DFT results

Task: estimate the HSE06 on r2SCAN geometries result for interstitial Li at the As core of the Lomer edge dislocation in GaAs (space group F-43m) (Burgers vector 1/2⟨110⟩, line along ⟨110⟩, glide plane (001), core structure: 5/7 ring, one defect per 16.0 Å of line) (remark: the same calculation in r2SCAN missed its lab check in Si; may be much too strong, as the cell's other dislocations add to the shear; only the best place tried, as it's hardly bound or is repelled; includes the potential of a charged line, which depends on the cell; the crystal between the cell's cores is strongly sheared).
Answer: dislocation binding energy of the defect with charge +1, positive if attractive -0.02 eV

Task: estimate the rev-vdW-DF2 result for CHCHCC(ads) on Ni2Al3(10-11) with Al termination (remark: this method missed its lab check).
Answer: reaction energy of formation from gaseous CH4 and gaseous H2 4.76 eV

Q: What does transition-state theory on RPBE//r2SCAN+rVV10 give for the reaction Ta-O-H* + TiCl4 → Ta-O-TiCl3* + HCl (next cycle's ligand exchange; following O-H* + TaCl5 → O-TaCl4* + HCl and then O-TaCl4* + H2O → O-TaCl3(OH)* + HCl and then O-TaCl3(OH)* + H2O → O-TaCl2(OH)2* + HCl and then O-TaCl2(OH)2* + H2O → O-TaCl(OH)3* + HCl and then O-TaCl(OH)3* + H2O → O-Ta(OH)4* + HCl; the grafted Ta is bonded to one O and one OH of the surface) on α-cristobalite SiO2(101) with a single-silanol density of 4.9 nm⁻² (simulation cell of area 1.63 nm²) (remark: r2SCAN+rVV10 missed its lab check on barriers)?
A: The log10 of the barrier-crossing rate in s⁻¹ per vacant site from the gas phase at 300 °C and 1 Torr is -4.7 and the log10 of the barrier-crossing rate in s⁻¹ per vacant site from the gas phase at 400 °C and 1 Torr is -3.9.

Q: What does rev-vdW-DF2 give for the reaction Sc(acac)3* → Sc(acac)2* + acac* on Al/Sc-terminated Al3Sc(111) precovered with 3.4 C2H5 per nm² (2.03 nm² cell, acac: acetylacetonate) (remark: DFT didn't follow the whole path)?
A: The transition-state Sc–O bond length for the bond being broken is 2.65 Å, the ν_imag of the transition state (magnitude, slab frozen) is 79 cm^-1, the net Bader charge of the adsorbate at the transition state is -2.36 e and the ZPVE correction to the forward barrier height is -0.01 eV.

Task: estimate the r2SCAN-D4/SMD//B3LYP-D4 result for the aqueous cleavage of the Ti-O bond of Ti(OSiH3)2(OH)-OSiH3 (a cluster model of a silicate of Ti) by H3PO4 (3 further explicit waters, etchant at 1 mol/L, a path on which the metal first binds the new group) (remark: this method missed its lab check; the change with temperature is unreliable; rough, as its top isn't a saddle; the metal has fewer neighbors than in many solids, so may react far more easily than its film; the metal may hold too few waters; ωB97M-V's barriers on metals are below measured ones; forms with a further bridge, which can be much lower, were left out).
Answer: log10 of the Eyring rate constant per bond (s⁻¹) at 80 °C and 1 M etchant 5.4 and log10 of the Eyring rate constant per bond (s⁻¹) at 160 °C and 1 M etchant 6.3

Task: estimate the r²SCAN result for a freestanding 0.21 nm thick membrane with (110) surface orientation, made of PtAl2 (space group Fm-3m, No. 225) (1 monolayer, 300 K, transport along [1-10]) (remark: not checked against measurements).
Answer: ballistic conductance per unit width for a Fermi level shift of -0.2 eV 2.73 G₀/nm, ballistic conductance per unit width for a Fermi level shift of -0.1 eV 3.09 G₀/nm, ballistic conductance per unit width for a Fermi level shift of +0.1 eV 3.74 G₀/nm and ballistic conductance per unit width for a Fermi level shift of +0.2 eV 4.11 G₀/nm

Task: estimate the r2SCAN-D4/SMD//B3LYP-D4 result for the aqueous cleavage of the Si-N bond of Si(NHSiH3)2(NH2)-NH2 (a cluster model of silicon nitride) by HF with HCl (3 further explicit waters, etchant at 1 mol/L, its parts already together, associative path) (remark: this method missed its lab check; ωB97M-V's Si-N barriers are far below those from measured etch rates).
Answer: ΔG‡(25 °C, largest rise from reactants or any earlier minimum) 57.7 kJ mol⁻¹ and decadic logarithm of the Eyring–Polanyi rate per bond in s⁻¹ at 25 °C with the pre-formed etchant complex at 1 mol dm⁻³ 2.7

Task: estimate the HSE06 result for an N atom (bonded to 1 H at 1.02 Å and 2 Si at 1.71 to 1.76 Å; 3.2 Å from the defect's centre; 0.2 Å into the amorphous Si3N4 from the interface) at interstitial H (charge +1; 0.9 Å into the amorphous Si3N4 from the interface) in a stack of Si3N4 layer on the (001) surface of silicon (remark: one small model of the interface; a bond of the stack has broken).
Answer: ground-state intrinsic atomic orbital charge q_IAO of N -0.99 e